Calculated properties

We ran DFT (r2SCAN) on KAsH2 in Pmmn and found that its potassium electric field gradient (Vzz) is 0.65 ×10²¹ V/m², its quadrupole asymmetry parameter for potassium is 0.95, its unsigned quadrupole coupling constant (QCC) of K is 0.942 MHz, its highest pure quadrupole resonance frequency of potassium is 0.537 MHz, its arsenic electric field gradient (Vzz) is -31.9 ×10²¹ V/m² and its quadrupole asymmetry parameter for arsenic is 0.62.